Simulation summary

r2SCAN run on cubic LiCo3Rh4 [Im-3m, no. 229] finished: volume = 12.8 Å³/atom
r2SCAN run on tetragonal K2CuCoO4 [I-4, no. 82] finished: volume = 14.5 Å³/atom
r²SCAN+rVV10 run on trigonal Cs4Fe2O3Se2 [P-3m1, no. 164] finished: volume = 27.8 Å³/atom
r2SCAN run on monoclinic Cs2NiO3 [C2/c, no. 15] finished: volume = 24.7 Å³/atom